Computed values

(010)-oriented AuAsTe surface (Cm), 10.0 Å thick; LDA; density of states within about 0.2 eV of the Fermi energy 0.382 states/eV per atom
4H-NbSe2 (P-6m2), chlorine-on-selenium substitution (site 1 of 4), 1 in every 24 substituted; PET-OMat-S (machine-learned potential) (remark: doubtful: it includes the strain energy of another functional's geometry); energy of substitution -1.0 eV
Pd6Ag7Hg (C2); r2SCAN; average volume per atom 16 Å³ per atom
K2NaNbO4 (I-4); SevenNet-l3i5 (machine-learned potential); B_0 37 GPa
Cs2LiMnH6 (P-3); LAK; largest local spin magnetic moment μ_spin 2.104 μB
AuGeP2 (I-42d), (110) surface, 7.8 Å film; PBEsol; EA 5.0 eV
ordered Cd0.6Hg0.4Te (Cm), phosphorus-on-tellurium substitution (site 2 of 5), 1 in every 15 substituted; r2SCAN (remark: doubtful); energy of substitution 1.4 eV
CuAu-ordered CuInS2, selenium-on-indium substitution, 1 in every 8 substituted; vdW-DF2; net spin magnetic moment per cell 0.991 μB; largest local spin magnetic moment μ_spin 0.258 μB
Rb2AgAuH6 (I4/mmm), neutral Rb vacancy, 40-atom cell, from the pure elements; LDA (remark: doubtful: it includes the strain energy of another functional's geometry); E_form 3.5 eV
C1b MnPtSn; SevenNet-l3i5 (machine-learned potential); speed of sound (longitudinal, polycrystalline) 3.647 km s⁻¹; polycrystalline transverse sound velocity 1.507 km s⁻¹; Θ_D (elastic) 186.8 K
Y6Al2N (Fm-3m); PBEsol; Poisson's ratio (Hill) 0.220; speed of sound (longitudinal, polycrystalline) 5.223 km s⁻¹; polycrystalline transverse sound velocity 3.129 km s⁻¹; Θ_D (elastic) 358.6 K
Ta5W4Zn, (101) thin film, slab thickness ca. 13 Å, Miller indices {510} in the underlying cubic lattice, V substitution at the outermost Ta positions; PBEsol; work function φ 4.0 eV
NaVO2F2 (P2_1); HSE06; cell parameter a 6.466 Å; lattice parameter b 3.510 Å; c-axis lattice parameter 7.251 Å
cubic Laves phase ScCo2, neutral scandium on the cobalt site, 24-atom supercell; HSEsol (remark: doubtful: the cells may be in different spin or electronic states, so their differences needn't come from the stated change); density of states within about 0.4 eV of the Fermi energy 0.408 states/eV per atom; near-E_F spin polarization 0.13 %; net spin magnetic moment per cell 17.83 μB; largest local spin magnetic moment μ_spin 1.845 μB
(010)-oriented WSi2C3 surface (Imm2), 14.3 Å thick; r2SCAN; work function φ 5.3 eV
(001)-oriented Ta2W surface (I4/mmm), 19.5 Å thick; r2SCAN; work function φ 4.0 eV
TlGaF6 (R-3), neutral thallium vacancy, 32-site supercell, all Δμ = 0 relative to the elemental phases; LDA (remark: doubtful: it includes the strain energy of another functional's geometry); E_form 11.5 eV
ZrPd6Si4 (P-6m2), cadmium-on-palladium substitution (11-fold site), 1 in every 36 substituted; HISS; density of states within about 0.4 eV of the Fermi energy 0.282 states/eV per atom
Ti2Ge (I4/mmm), Sn substituting for Ge, 1 in 10; HSE06; energy of substitution 1.1 eV
Fe3Ir, (100) thin film, thickness ≈ 8 Å, indexed as {0001} in the underlying hexagonal cell, Mn substituted for the outermost Fe; r2SCAN (remark: doubtful); work function φ 4.8 eV
Ag2ZnI4 (Pmn2_1), gallium-on-zinc substitution, 1 in every 4 substituted; LDA; computed largest energy gap near the Fermi level 0.923 eV; computed E_LUMO − E_HOMO 0.045 eV
Bi6WO12 (R-3), P substituting for O (next to 1 W), 1 in 24; RS-DDH; computed largest energy gap near the Fermi level 1.664 eV; computed E_LUMO − E_HOMO 1.664 eV; net spin magnetic moment per cell 1 μB; largest local spin magnetic moment μ_spin 0.481 μB
CaFePN (P4/nmm), zirconium-on-calcium substitution, 1 in every 8 substituted; PET-OMat-S (machine-learned potential); energy of substitution -0.2 eV
KNa2BiBr6 (R3); HSE06; computed largest energy gap near the Fermi level 4.523 eV; computed E_LUMO − E_HOMO 4.523 eV
chalcopyrite AgAlS2, platinum-on-aluminum substitution, 1 in every 10 substituted; r2SCAN; cell parameter a 5.722 Å; c-axis lattice parameter 10.41 Å; average distance from the dopant site to its 4 nearest neighbors 2.352 Å; relative change in volume per atom 0.386 %
RhCu4Al5 (P4/m); r2SCAN; average volume per atom 13 Å³ per atom
WRu2Al (P4/mmm); vdW-DF2; density of states within about 0.2 eV of the Fermi energy 0.564 states/eV per atom; Fermi-surface average of v_F 4.889 10⁵ m/s
RhPtCu2 (R3m), (11-20) surface, 4.0 Å film; HSE12; computed band gap E_g 0.0 eV
Co7Pt3 (C2/m); PBEsol; density of states within about 0.2 eV of the Fermi energy 1.137 states/eV per atom; near-E_F spin polarization -61.41 %; modulus of rigidity (Hill average) 113.1 GPa; VRH Young's modulus 293.9 GPa; largest local spin magnetic moment μ_spin 1.774 μB; Poisson's ratio (Hill) 0.299
(110)-oriented Cu8As surface (I4/mmm), 10.8 Å thick; LDA (remark: doubtful: it includes the strain energy of another functional's geometry); surface energy per unit area 2.3 J/m²
Li2SiS3 (Cmc2_1); PET-OMAD-S (machine-learned potential); B_0 39 GPa
Au2Ag3 (Fdd2); HSE06 (remark: doubtful: it includes the strain energy of another functional's geometry); formation energy per atom 0.0 eV atom⁻¹